[HSE] YAl3N4 (space group #8), Be at the Al position, ordered alloy, Wyckoff position 2a, coordinated by 4 N at an average distance of 1.92 Å (remark: not checked against measurements): zero phonon line (electron capture at charge 0) = 2.42 eV, relaxation energy (electron capture at charge 0) = 0.81 eV, mean phonon energy (electron capture at charge 0) = 64 meV, lower bound on the Huang Rhys factor (electron capture at charge 0) = 12.5, classical barrier to nonradiative capture (electron capture at charge 0) = 0.81 eV, emission peak if radiative (electron capture at charge 0) = 1.62 eV
[HSE] ordered In0.25Al0.75P (space group #215), W at the In position, alloy with an ordered atomic arrangement: zero phonon line (hole capture at charge 0) = 1.55 eV, relaxation energy (hole capture at charge 0) = 0.12 eV, emission peak if radiative (hole capture at charge 0) = 1.43 eV, emission width at 300 K (hole capture at charge 0) = 0.19 eV
[DD-RSH-CAM] zinc-blende ZnS (space group #216), Fe in an interstitial position (remark: a lower state may be missing; this method missed its lab check on levels): zero phonon line (hole capture at charge +1) = 2.63 eV, relaxation energy (hole capture at charge +1) = 0.49 eV, mean phonon energy (hole capture at charge +1) = 34 meV, lower bound on the Huang Rhys factor (hole capture at charge +1) = 14.4, classical barrier to nonradiative capture (hole capture at charge +1) = 2.32 eV, emission peak if radiative (hole capture at charge +1) = 2.14 eV
[r2SCAN with HSE06 band edges] cubic scandium oxide, Pt at the Sc position, substitutional on Wyckoff letter d (multiplicity 24), surrounded by 6 oxygen atoms averaging 2.12 Å away (remark: a charge may not be stable): zero phonon line (hole capture at charge -1) = 2.93 eV, relaxation energy (hole capture at charge -1) = 1.08 eV, mean phonon energy (hole capture at charge -1) = 46 meV, lower bound on the Huang Rhys factor (hole capture at charge -1) = 23.5, classical barrier to nonradiative capture (hole capture at charge -1) = 0.79 eV, emission width at 300 K (hole capture at charge -1) = 0.62 eV
[r2SCAN with HSE06 band edges] Al7BN8 (space group #8), K in an interstitial position, alloy with an ordered atomic arrangement (remark: a lower state may be missing; the guest may have taken a host atom's site; the carriers may be the host's own): zero phonon line (hole capture at charge 0) = 3.63 eV, relaxation energy (hole capture at charge 0) = 1.51 eV, emission width at 300 K (hole capture at charge 0) = 0.83 eV
[r2SCAN with HSE06 band edges] cubic strontium titanate, Re at the Sr position (remark: an unsure finite-size correction): zero phonon line (electron capture at charge +5) = 1.88 eV, relaxation energy (electron capture at charge +5) = 0.93 eV, mean phonon energy (electron capture at charge +5) = 74 meV, lower bound on the Huang Rhys factor (electron capture at charge +5) = 12.5, classical barrier to nonradiative capture (electron capture at charge +5) = 0.24 eV, emission width at 300 K (electron capture at charge +5) = 0.66 eV
[HSE] ordered In0.5Al0.5P (space group #115), Ni at the In position (remark: this method missed its lab check on levels): zero phonon line (electron capture at charge 0) = 1.89 eV, relaxation energy (electron capture at charge 0) = 0.22 eV, mean phonon energy (electron capture at charge 0) = 38 meV, lower bound on the Huang Rhys factor (electron capture at charge 0) = 5.9, classical barrier to nonradiative capture (electron capture at charge 0) = 3.13 eV, emission peak if radiative (electron capture at charge 0) = 1.67 eV
[HSE] hexagonal cadmium selenide, Pd at the Cd position: zero phonon line (hole capture at charge -1) = 1.18 eV